Computed values

We ran mBEEF on a neutral Rh-on-Ge antisite in Mn2Rh3Ge (P-3m1) (36-atom cell) and found that its electronic density of states near the Fermi level (within about 0.4 eV) is 0.505 states/eV per atom, its spin polarization near E_F is 46.79 %, its net spin magnetisation per cell is 55.14 μ_B and its largest atomic spin magnetic moment is 3.915 μ_B. When a neutral rhodium monovacancy (V_Rh) in ordered W0.5Mo0.5Rh (No. 139) (32-atom cell, chemical potentials of the pure elements) is calculated with r²SCAN, the formation enthalpy is 3.62 eV. When the (110) surface of ZrPd4Zn5 (P4/mmm) (8.7 Å film) is calculated with MACE-MPA-0 (machine-learned potential), the surface energy σ is 1.22 J/m^2. When a rhodium-on-cobalt substitution (Rh_Co) in CoPPd (No. 129) (sublattice concentration 1/8) is calculated with OFR2 (remark: doubtful: it includes the strain energy of another functional's geometry), the energy of substitution is 0.13 eV. When a gold-on-molybdenum substitution (Au_Mo) (11-fold site) in Al8Mo3 (No. 12) (Au doping level: 16.7%) is calculated with vdW-DF-cx, the electronic density of states near the Fermi level (within about 0.4 eV) is 0.324 states/eV per atom. When the BiIn (11-20) surface (No. 187) (5.1 Å slab) is calculated with HSE, the computed energy gap is 0.00 eV. We ran HSE on the MoO3Y (100) surface (No. 62) (11.8 Å slab) (remark: not the ground state) and found that its IP is 3.72 eV. We ran optPBE-vdW on a lithium-on-iron substitution (Li_Fe) in Heusler Fe2MnSi (sublattice concentration 1/16) and found that its electronic density of states near the Fermi level (within about 0.4 eV) is 0.777 states/eV per atom, its spin polarization near E_F is 80.84 %, its net spin magnetisation per cell is 23 μ_B and its largest atomic spin magnetic moment is 2.611 μ_B. We ran GGA-PBEsol on Ti2Ru3Sb2 (R3m) and found that its lowest zone-centre optic mode frequency (negative when imaginary) is 116.5 cm⁻¹. When the LaPt2SiZn (100) surface (No. 129) (6.3 Å slab) is calculated with r²SCAN, the surface energy σ is 1.17 J/m^2. We ran GGA-PBEsol on a chromium-on-vanadium substitution (Cr_V) in Mo7V (No. 123) (sublattice concentration 1/4) and found that its energy of substitution is 0.77 eV. When the CaPPt (11-20) surface (No. 194) (6.0 Å slab) is calculated with rev-vdW-DF2, the work function φ is 4.06 eV. We ran DFT-LDA on the Mo4V (100) surface (No. 12) (6.3 Å slab) and found that its computed energy gap is 0.00 eV. When GaTe5Y6 (No. 12) is calculated with r²SCAN, the electronic density of states near the Fermi level (within about 0.4 eV) is 0.416 states/eV per atom. When FMoNaO3 (No. 11) is calculated with GGA-PBEsol, the computed energy gap is 3.23 eV. When a neutral hydrogen monovacancy (V_H) in defect wurtzite HC2N3 (48-atom cell, chemical potentials of the pure elements) is calculated with r²SCAN+D3(BJ)-ATM, the formation enthalpy is 2.29 eV. When Bi substituting for Te (site 1 of 2) in CdZn5S4Te2 (P3m1) (1 in 8) is calculated with r²SCAN (remark: doubtful: the moment doesn't fit the electron count, so bands are partly filled on this k-mesh), the net spin magnetisation per cell is 0.556 μ_B and the largest atomic spin magnetic moment is 0.130 μ_B. When the ordered Hf0.5Ti0.5Ge2 (010) surface (No. 38) (5.6 Å slab) is calculated with GGA-PBEsol (remark: doubtful: the cells may differ in a second way, such as a distortion that only some of them made, so their differences needn't come from the stated change), the surface energy σ is 1.83 J/m^2. When Rh substituting for Sr (10-fold site) in Sr3V2O8 (R-3m) (1 in 6) is calculated with r²SCAN (remark: doubtful: differences from other cells or methods may come from unequal k-meshes, smearings or other settings), the largest atomic spin magnetic moment is 2.207 μ_B. When Ca3ClN7Ta3W (No. 160) (distant pair) is calculated with SCAN+rVV10, the electronic density of states near the Fermi level (within about 0.4 eV) is 0.257 states/eV per atom. When a neutral aluminum monovacancy (V_Al) (next to 6 Al, 2 Pt and 6 Rh) in Al6PtRh5 (No. 65) (36-atom cell, chemical potentials of the pure elements) is calculated with r²SCAN, the formation enthalpy is 2.20 eV. When Bi2F8Ni (No. 12) is calculated with rVV10 (remark: not the ground state), the formation energy from the elements is -2.28 eV/atom. When a silicon-on-antimony substitution (Si_Sb) (site 1 of 3) in ordered In0.5Al0.5P0.25Sb0.75 (No. 1) (sublattice concentration 1/12) is calculated with GGA-PBEsol, the computed largest spacing between adjacent energy levels near the Fermi level is 0.249 eV and the computed HOMO-LUMO energy gap ΔE_HL is 0.000 eV. We ran GGA-PBEsol on the CoIrSc2 (110) surface (No. 225) (11.1 Å slab) and found that its net spin moment is 0.01 Bohr magnetons per atom.